First-principles data

We ran r2SCAN meta-GGA on Y2Co2Si2C (C2/m) and found that its calculated E_gap is 0.00 eV. When Sc5SeS4 (R-3m) is calculated with GGA-PBEsol, the calculated E_gap is 0.00 eV. When La2HfSe5 (Pnma) is calculated with DD-r²SCANH with spin-orbit coupling, the calculated E_gap is 1.52 eV. When Ag7CuGa8Se8S8 (P1) is calculated with r²SCANh, the calculated E_gap is 1.75 eV. When LaRh2Zn4 (P42/mnm) is calculated with r2SCAN meta-GGA, the calculated E_gap is 0.00 eV. We ran HSE06 hybrid DFT on Sr2FeAlO6 (P4/mmm) and found that its calculated E_gap is 0.00 eV. When TiIr7 (Fm-3m) is calculated with r2SCAN meta-GGA, the calculated E_gap is 0.00 eV. When Ca2ZnSeS2 (Cmc21) is calculated with HSE06 hybrid DFT, the calculated E_gap is 3.23 eV.